Simulation summary

Ti2RuIr (space group Fm-3m) / PBEsol / net magnetic moment μ 0.00 μ_B/atom
AgBiS2 (silver bismuth sulfide) (space group R-3m, rhombohedral) / LDA / net magnetic moment μ 0.00 μ_B/atom